Computed values

Formula; Space group; Theory; Result
RbLiPbCl4; P21/m, monoclinic; r²SCAN+rVV10; "rubidium electric field gradient (Vzz) -2.75 ×10²¹ V/m²; (Vxx − Vyy)/Vzz at the Rb site 0.18; magnitude of the Rb quadrupole coupling constant 8.88 MHz; maximum rubidium nuclear quadrupole resonance (NQR) frequency 4.46 MHz; lithium electric field gradient (Vzz) -0.029 ×10²¹ V/m²; (Vxx − Vyy)/Vzz at the Li site 0.25"
NaPuO(PO4); C2/c, monoclinic; r²SCAN+U; "minimum P–O interatomic distance 1.54 Å; minimum Pu–O interatomic distance 2.10 Å; minimum Na–O interatomic distance 2.26 Å"
La2FePtO6; P-1, triclinic; r²SCAN+U; "average partial charge on lanthanum by Bader partitioning 2.15 e; average partial charge on iron by Bader partitioning 1.51 e; average partial charge on platinum by Bader partitioning 1.51 e; average partial charge on oxygen by Bader partitioning -1.22 e"
Mg5FeRh6; Immm, orthorhombic; r²SCAN; B0 138 GPa